First-principles data

- LiV2Mo2O8(AsO4) (#14): r²SCAN+rVV10 K0 37 GPa
- Lu2HfN3 (#164): r²SCAN K0 219 GPa
- Li3Ta8Ru3Ir5Sn3Ge5 (#160): r²SCAN K0 197 GPa
- KLa4Pd15 (#123): r²SCAN K0 104 GPa